* ordered Hf$_{0.25}$Zr$_{0.75}$S$_{2}$ (space group P2/m, monoclinic), iodine at the sulfur position ($\mathrm{I_{S}}$) (site 2 of 4), substituted fraction x = 1/24: r2SCAN+D3(BJ) lattice constant a 8.697 Å, b 3.665 Å, c 8.750 Å, average bond length at the dopant site (3 nearest neighbors) 2.972 Å, relative change in volume per atom 2.196 %
* Pt$_{7}$Ag$_{2}$ (0001) (space group P$\bar{3}$1m, trigonal), 13.8 Å thick film: SCAN+rVV10 (remark: doubtful: it includes the strain energy of another functional's geometry) γ$_{surf}$ 1.73 J/m²